| crystal | symmetry | method | magnetic moment [μB per atom] |
|---|---|---|---|
| As2GeS3Zn4 | I-4m2, #119 | DFT-r2SCAN | 0.0 |
| Ir3RhS6 | P-1, #2 | DFT-HSE06 | 0.0 |
| AlF12Mn2Na5 | P-1, #2 | r2SCAN+U | 0.0 |
| Rb3Cu5Se5 | P4/nmm | r2SCAN+rVV10 | 0.0 |